DFT results

When MgS₃Te₃Zn₅ [P3m1] is calculated with LDA, the electron band mass is 0.11 m0.
When C₁₆H₈Br₂As₂O₂ [P2₁/c] is calculated with HISS (remark: doubtful: the cells may differ in a second way, such as a distortion that only some of them made, so their differences needn't come from the stated change), the electron band mass is 2.33 m0.
When GeO₈Pb₅ [P1̄] (biaxial ε_∥ = -1%, (001) plane) is calculated with r2SCAN+rVV10 (remark: doubtful), the electron band mass is 1.08 m0.
When C6H11AuCl2S3 [P212121] (+2% uniaxial strain along [001]) is calculated with optB88-vdW, the electron band mass is 1.85 m0.